Calculated properties

Q: What does PBEsol on r2SCAN geometries give for Sb impurity in TaN in P-6m2 (Δμi ≤ 0 and vacancy E_f ≥ 0 as the only bounds on the rich limits, no limits from other compounds) (remark: the same calculation in r2SCAN missed its lab check; this route is in doubt)?
A: The equilibrium activation energy for diffusion by the N vacancy mechanism, relative to its most stable site (Ta-rich limit) is 9.18 eV and the equilibrium activation energy for diffusion by the N vacancy mechanism, relative to its most stable site (N-rich limit) is 17.19 eV.